Compound; Method; Result
SiH adsorbed on the Rh (211) facet; rev-vdW-DF2; "minimum bond length from adsorbed-species silicon to surface rhodium 2.38 angstrom; d(Si–H) in the adsorbate 1.51 angstrom"
SiFI* on the Si-terminated RhSi(011) surface (MnP structure type, axes b < a < c); rev-vdW-DF2; "minimum bond length from adsorbed-species silicon to surface rhodium 2.31 angstrom; minimum bond length from adsorbed-species iodine to surface silicon 2.82 angstrom; d(F–Si) in the adsorbate 1.61 angstrom; d(Si–I) in the adsorbate 2.65 angstrom"